Computed values

formula; theory; remark; reaction enthalpy at 298 K [eV]
reaction RuF5(g) + 5/2 H2(g) → Ru(s) + 5 HF(g); ωB97M(2) with measured sublimation enthalpies; the same calculation in ωB97M-V missed its lab check; -5.56
reaction Rh(EtCp)(CO)2(g) + 41/2 H2O2(g) → Rh(s) + 9 CO2(g) + 25 H2O(g); ωB97M(2) with measured sublimation enthalpies; the same calculation in ωB97M-V missed its lab check; -68.13
the reaction TaBr5(g) + 9 SiH3Cl(g) → TaSi2(s) + 5/2 SiBr2(g) + 9/2 SiCl2(g) + 27/2 H2(g); ωB97M-V with measured sublimation enthalpies and rev-vdW-DF2's formation energy of the solid; this method missed its lab check; 7.30
the reaction NbI5(g) + 2 SiCl4(g) + 13/2 H2(g) → NbSi2(s) + 8 HCl(g) + 5 HI(g); ωB97M(2) with measured sublimation enthalpies and rev-vdW-DF2's formation energy of the solid; the same calculation in ωB97M-V missed its lab check; 6.88